First-principles data

| crystal | space group | method | E_f [eV per atom] | measured |
|---|---|---|---|---|
| Ba₃AsO | Pnma, orthorhombic | r2SCAN+rVV10 | -1.74 | - |
| TiGeSi | Cmcm | r²SCAN | -0.47 | - |
| AcCuGe | P6₃/mmc, hexagonal | r²SCAN | -0.68 | - |
| Tl₂BaF₄ | I4/mmm, tetragonal | r2SCAN+rVV10 | -2.88 | - |
| Hf₂TcOs | Fm3̄m, cubic | r²SCAN | -0.67 | - |
| AlHF2 | C2/c | r2SCAN+rVV10 | -2.60 | - |
| Na₃BS₃ | C2/c, monoclinic | r²SCAN | -1.13 | - |
| alpha-CdSO4 | Pmn21 | r2SCAN+rVV10 | -1.58 | formation enthalpy = -926.17 kJ/mol (298 K) |